First-principles data

When orthorhombic MgMnSiO₄ (Pnma) (at 600 kelvin) is calculated with r²SCAN+U, the median mean free path of heat carriers is 8.9 nm, the median vg (heat carriers) is 3.7 km s⁻¹ and the κ-weighted median phonon relaxation time is 2.3 ps. We ran r²SCAN+rVV10 on tetragonal Cu₂MoSe₄ (I-42m) (at 300 kelvin) and found that its median mean free path of heat carriers is 47 nm, its median vg (heat carriers) is 1.8 km s⁻¹ and its κ-weighted median phonon relaxation time is 21 ps. We ran DFT-r2SCAN on cubic LiGaRh₄O₈ (F-43m) (at 300 kelvin) and found that its median mean free path of heat carriers is 220 nm, its median vg (heat carriers) is 3.2 km s⁻¹ and its κ-weighted median phonon relaxation time is 58 ps. We ran DFT-r2SCAN on NaY(PO4)F (C2/m) (at 300 K) and found that its median mean free path of heat carriers is 7.8 nm, its median vg (heat carriers) is 3.6 km s⁻¹ and its κ-weighted median phonon relaxation time is 1.9 ps. We ran DFT-r2SCAN on orthorhombic ordered TiGe₁.₅Si₀.₅ (C222₁) (at 600 kelvin) and found that its median mean free path of heat carriers is 40 nm, its median vg (heat carriers) is 3.4 km s⁻¹ and its κ-weighted median phonon relaxation time is 10 ps. We ran DFT-r2SCAN on monoclinic LaSnF₇ (P2₁/c) (at 300 kelvin) and found that its median mean free path of heat carriers is 18 nm, its median vg (heat carriers) is 2.6 km s⁻¹ and its κ-weighted median phonon relaxation time is 7.5 ps. We ran DFT-r2SCAN on monoclinic CuWO₃F₂ (P2₁/m) (at 600 kelvin) and found that its median mean free path of heat carriers is 2.6 nm, its median vg (heat carriers) is 2.4 km s⁻¹ and its κ-weighted median phonon relaxation time is 1.1 ps. We ran r²SCAN+rVV10 on Ba2BiInSe5 (Cmc21) (at 300 K) and found that its median mean free path of heat carriers is 19 nm, its median vg (heat carriers) is 1.5 km s⁻¹ and its κ-weighted median phonon relaxation time is 11 ps. When monoclinic NaNd₂IrO₆ (P2₁/c) (at 300 kelvin) is calculated with DFT-r2SCAN, the median mean free path of heat carriers is 29 nm, the median vg (heat carriers) is 2.5 km s⁻¹ and the κ-weighted median phonon relaxation time is 11 ps. We ran DFT-r2SCAN on monoclinic SrSbO₂F (P2₁/m) (at 300 kelvin) and found that its median mean free path of heat carriers is 13 nm, its median vg (heat carriers) is 2.3 km s⁻¹ and its κ-weighted median phonon relaxation time is 5.8 ps. When tetragonal Hf₂ZrPd₄Sb₄ (I-42m) (at 300 kelvin) is calculated with DFT-r2SCAN, the median mean free path of heat carriers is 90 nm, the median vg (heat carriers) is 2.2 km s⁻¹ and the κ-weighted median phonon relaxation time is 35 ps. We ran r²SCAN+rVV10 on rhombohedral TlErSe₂ (R-3m) (at 300 kelvin) and found that its median mean free path of heat carriers is 10 nm, its median vg (heat carriers) is 1.5 km s⁻¹ and its κ-weighted median phonon relaxation time is 7.4 ps.